First-principles data

The As_O defect in monoclinic hafnium(IV) oxide (3-fold Hf-coordinated O site, mean distance 2.08 Å, total magnetic moment 0 μB for q = +3 and 1 μB for q = +2, metastable configuration for q = +3) was studied in HISS + one-dimensional multiphonon theory with HSE06 coupling (remark: it has rearranged away from the named sites; one charge is never the lowest (negative U); other routes probably dominate; depends on where the coupling is taken; such values missed their lab check badly, and real capture can be far faster), where its electron-capture cross section of the +3 charge state at 300 K, direct multiphonon process equals 9.3e-20 cm². Within DD-r2SCAN + one-dimensional multiphonon theory with HSE06 coupling, the Ti_i defect in beta-trisilicon tetranitride (net magnetization 2 μB (q = 0), 1 μB (q = -1), metastable geometry for q = 0) (remark: one charge is never the lowest (negative U); depends on where the coupling is taken; such values missed their lab check badly, and real capture can be far faster) is found to have an electron-capture cross section of the 0 charge state at 300 K, direct multiphonon process of 5.2e-22 cm². Within DD-r2SCAN + one-dimensional multiphonon theory with HSE06 coupling, substitutional Tc on the Ga site in ZnGaInO₄ (P2/m, no. 10) (ordered-cation model, N↑ − N↓ equivalent to 2 μB at q = +2 and 3 μB at q = +1) (remark: such values missed their lab check badly, and real capture can be far faster) is found to have a direct multiphonon-emission cross section for valence-band hole capture at 300 K, q = +1 of 9.8e-22 cm². The N_i defect in beta-gallium sesquioxide (C2/m) (net magnetization 2 μB (q = +1), 1 μB (q = 0), metastable geometry for q = +1) was studied in r2SCAN + one-dimensional multiphonon theory with HSE06 coupling (remark: from an extrapolated curve; other routes probably dominate; depends on where the coupling is taken; such values missed their lab check badly, and real capture can be far faster), where its electron-capture cross section of the +1 charge state at 300 K, direct multiphonon process equals 3.9e-15 cm². Within HISS + one-dimensional multiphonon theory with HSE06 coupling, the Au_i defect in 4H-carborundum (net magnetization 0 μB (q = +1), 1 μB (q = 0), metastable geometry for q = +1) (remark: one charge is never the lowest (negative U); depends on where the coupling is taken; such values missed their lab check badly, and real capture can be far faster) is found to have a direct multiphonon-emission cross section for valence-band hole capture at 300 K, q = 0 of 8.4e-24 cm². Within r2SCAN + one-dimensional multiphonon theory with HSE06 coupling, a nearest-neighbor H_i–C_O pair in alpha-quartz silicon(IV) oxide (total magnetic moment 0 μB for q = +1 and 1 μB for q = 0) (remark: such values missed their lab check badly, and real capture can be far faster) is found to have a direct multiphonon-emission cross section for valence-band hole capture at 300 K, q = 0 of 1.4e-16 cm². A vacancy of La in hexagonal La2O3 (P-3m1) (net spin 1 μB at charge -2 and 0 μB at charge -3) was studied in HISS + one-dimensional multiphonon theory with HSE06 coupling (remark: one charge is never the lowest (negative U); the host also self-traps holes; from an extrapolated curve; near or past the s-wave limit, so it only shows fast capture; such values missed their lab check badly, and real capture can be far faster), where its direct multiphonon-emission cross section for valence-band hole capture at 300 K, q = -3 equals 1.4e-13 cm². A vacancy of Si next to interstitial F in zinc-blende SiGe (F-43m) (an ordered alloy, net spin 1 μB at charge 0 and 2 μB at charge -1) was studied in DD-r2SCAN + one-dimensional multiphonon theory with HSE06 coupling (remark: the same atoms are lower as another defect; the spin is unsure; the carrier changes its orbital on the way; from an extrapolated curve; other routes probably dominate; such values missed their lab check badly, and real capture can be far faster), where its electron-capture cross section of the 0 charge state at 300 K, direct multiphonon process equals 6.4e-20 cm² and its direct multiphonon-emission cross section for valence-band hole capture at 300 K, q = -1 equals 1.3e-19 cm².